Computed values

With HSEsol, we obtain for a two-dimensional structure of WHfTe4 (under an in-plane biaxial strain of +0.5%) a computed band gap of 0.00 eV.
With revTPSS, we obtain for SrScSn2Si2 (space group Amm2) (-1.5% biaxial strain parallel to (001), zero out-of-plane strain) a computed band gap of 0.00 eV.
Calculations on BC2N (space group Pmm2) with AM05 yield a computed band gap of 1.55 eV. Measurements on BC2N (phase not stated) find a band gap of 2.0 eV.
With GGA-PBEsol, we obtain for a two-dimensional structure of ZrSnS4 a computed band gap of 0.21 eV.
Calculations on antiperovskite Ti3AlN (under 1.5 GPa) with PBE0 yield a computed band gap of 0.00 eV.
Calculations on ordered In0.25Ga0.375Al0.375N (space group Pm) ((100) in-plane biaxial strain of +1%) with PBE0@PBE yield a computed band gap of 3.29 eV.
Calculations on ZrO2 (space group Pbcn) with r²SCAN yield a computed band gap of 4.83 eV. Experiment gives ZrO2 (phase not stated) a band gap of 5.6 eV (nominal reported gap).
With r2SCAN+rVV10, we obtain for BiInO2Se (space group I4mm) a computed band gap of 0.00 eV.
With HSEsol, we obtain for a sheet of SeMoO6 a computed band gap of 0.00 eV.
With HSE, we obtain for AlB3Sb4 (space group P-6m2) a computed band gap of 0.00 eV.
With HSE, we obtain for ordered Si0.5Ge0.25Sn0.25 (space group P-4m2) ((110) in-plane biaxial strain of -1%) a computed band gap of 0.78 eV.
With GW (G0W0 from PBE), we obtain for Pb2SnTiO6 (space group P4mm) a computed band gap of 3.29 eV.